Calculated properties

According to DFT (PBEsol), the (10-10) face of kotulskite (PdTe) (film thickness 14.4 Å) has an electron work function of 4.83 eV. At the DFT (PBEsol) level, the (10-10) face of Zr3Co2Cu3 intermetallic (space group P-62m) (film thickness 17.0 Å) shows an electron work function of 3.80 eV. According to optPBE-vdW, a (100) film of Pd2Au2Bi intermetallic (film thickness ~14 Å, plane indexed on the ordered lattice, Pt replacing the outermost Au atoms) (remark: doubtful: the cells may differ in a second way, such as a distortion that only some of them made, so their differences needn't come from the stated change) has an electron work function of 4.72 eV. At the r2SCAN meta-GGA level, a (110) film of CrZn4 intermetallic (roughly 13 Å in thickness, a {210} face of the cubic parent, outermost zinc substituted with copper) shows an electron work function of 4.49 eV.